Calculated properties

Hg$_2$Be$_4$S$_3$Se$_3$ [P3m1] by r2SCAN -> lowest optical phonon at the zone centre (negative if imaginary) 24.07 cm⁻¹
Hf$_5$Al$_2$ [C2/m], at 6 GPa by HSE06 -> lowest optical phonon at the zone centre (negative if imaginary) 91.26 cm⁻¹